Calculated properties

Formula & Symmetry & Case & Functional & Calculated minimum direct energy gap [eV] \\
\hline
Sn2BaCs2S4 & C2/m, no. 12 & (010)-oriented surface, 8.3 Å slab & HISS & 2.280 \\